Calculated properties

- Pb2Mn3O8 (R-3m, rhombohedral): PBE+U lattice parameter along the a axis 5.943 angstrom, unit-cell parameter c 17.95 angstrom
- ordered W0.5Mo0.5O3 (P21, monoclinic), +2.4% biaxial strain in the (001) plane: DFT-PBEsol lattice parameter along the a axis 3.997 angstrom, lattice parameter b 7.621 angstrom, unit-cell parameter c 7.372 angstrom, mass density 5.558 g/cm3, mean nearest-neighbour (NN) spacing 1.783 angstrom, shortest bond length from O to its first coordination sphere 1.723 angstrom
- VW2NbS8 (Pmm2, orthorhombic), -1% uniaxial strain along [100]: PBE+D3(BJ) lattice parameter along the a axis 3.156 angstrom, lattice parameter b 11.95 angstrom, unit-cell parameter c 5.531 angstrom, mass density 6.114 g/cm3, mean nearest-neighbour (NN) spacing 2.390 angstrom, shortest bond length from V to its first coordination sphere 2.357 angstrom
- Ni3PdSi4 (Pm, monoclinic), +1.2% uniaxial strain along [010]: DFT-PBEsol lattice parameter along the a axis 5.182 angstrom, lattice parameter b 3.434 angstrom, unit-cell parameter c 5.643 angstrom, mass density 6.529 g/cm3, mean nearest-neighbour (NN) spacing 2.299 angstrom, shortest bond length from Si to its first coordination sphere 2.236 angstrom
- InAl3N4 (P3m1), at 15 GPa: DFT-PBEsol lattice parameter along the a axis 3.128 angstrom, unit-cell parameter c 10.23 angstrom, mass density 4.823 g/cm3, mean nearest-neighbour (NN) spacing 1.872 angstrom, shortest bond length from N to its first coordination sphere 1.831 angstrom, d_max from N to its first coordination shell 2.029 angstrom
- tetrataenite (NiFe), -0.75% uniaxial strain along [001]: DFT-PBE lattice parameter along the a axis 2.522 angstrom, unit-cell parameter c 3.548 angstrom, mass density 8.431 g/cm3, mean nearest-neighbour (NN) spacing 2.515 angstrom, shortest bond length from Ni to its first coordination sphere 2.515 angstrom, d_max from Ni to its first coordination shell 2.522 angstrom; vs experiment: unstrained NiFe (tetrataenite, P4/mmm): a = 2.533, c = 3.582 Å (X-ray diffraction), density 8.275 g/cm³ (calculated from cell)
- nickel orthosilicate spinel, no spin: DFT-PBE lattice parameter along the a axis 8.115 angstrom, mass density 5.207 g/cm3, mean nearest-neighbour (NN) spacing 1.795 angstrom; vs experiment: Ni2SiO4 (spinel, Fd-3m): density 5.346 g/cm³ (from X-ray cell); Ni2SiO4 (γ (spinel), Fd-3m): a = 8.043 Å (296 K, X-ray diffraction)
- Hf2MoMnAl2 (Amm2, orthorhombic), +1% biaxial strain in the (010) plane: DFT-PBE lattice parameter along the a axis 8.698 angstrom, lattice parameter b 5.210 angstrom, unit-cell parameter c 8.996 angstrom, mass density 9.154 g/cm3, mean nearest-neighbour (NN) spacing 2.710 angstrom, shortest bond length from Mo to its first coordination sphere 2.523 angstrom
- ordered Ba0.5Sr0.5PbO3 (Imm2, orthorhombic): DFT-r2SCAN lattice parameter along the a axis 6.007 angstrom, lattice parameter b 8.461 angstrom, unit-cell parameter c 6.059 angstrom, mass density 7.930 g/cm3, mean nearest-neighbour (NN) spacing 2.254 angstrom
- Sr3SO6 (Cmcm, orthorhombic), at 2 GPa: DFT (LDA) lattice parameter along the a axis 10.41 angstrom, lattice parameter b 10.98 angstrom, unit-cell parameter c 5.777 angstrom, mass density 3.929 g/cm3, mean nearest-neighbour (NN) spacing 1.862 angstrom, average distance from the Sr site to its first coordination shell 2.349 angstrom
- TiSiC2 (R3m, rhombohedral), +1% uniaxial strain along [0001]: DFT-PBE lattice parameter along the a axis 3.185 angstrom, unit-cell parameter c 16.27 angstrom, mass density 3.483 g/cm3, mean nearest-neighbour (NN) spacing 1.946 angstrom, shortest bond length from Si to its first coordination sphere 1.922 angstrom, d_max from Si to its first coordination shell 1.931 angstrom
- InGaO3 (R32), -1.2% biaxial strain in the (0001) plane: DFT-PBE lattice parameter along the a axis 5.281 angstrom, unit-cell parameter c 14.28 angstrom, mass density 6.721 g/cm3, mean nearest-neighbour (NN) spacing 2.047 angstrom, shortest bond length from O to its first coordination sphere 1.994 angstrom, d_max from O to its first coordination shell 2.103 angstrom
- ordered W0.5Mo0.5Ge0.5Si1.5 (Amm2, orthorhombic), +3% uniaxial strain along [100]: DFT-PBE lattice parameter along the a axis 4.742 angstrom, lattice parameter b 4.586 angstrom, unit-cell parameter c 7.934 angstrom, mass density 8.405 g/cm3, mean nearest-neighbour (NN) spacing 2.613 angstrom, shortest bond length from Mo to its first coordination sphere 2.640 angstrom
- ordered Hf0.25Ti0.75O2 (P2, monoclinic): DFT-PBEsol lattice parameter along the a axis 4.635 angstrom, lattice parameter b 5.547 angstrom, unit-cell parameter c 4.959 angstrom, mass density 5.862 g/cm3, mean nearest-neighbour (NN) spacing 1.893 angstrom, lattice angle β of the conventional cell 90.91 °
- EuCa9Zn5As10 (Cm, monoclinic): PBE+U lattice parameter along the a axis 21.26 angstrom, lattice parameter b 4.231 angstrom, unit-cell parameter c 14.19 angstrom, lattice angle β of the conventional cell 109.9 °
- Hf2ZrNbO8 (Amm2, orthorhombic): DFT-PBEsol lattice parameter along the a axis 3.559 angstrom, lattice parameter b 7.118 angstrom, unit-cell parameter c 10.22 angstrom, mass density 8.587 g/cm3, mean nearest-neighbour (NN) spacing 2.052 angstrom, shortest bond length from Hf to its first coordination sphere 2.051 angstrom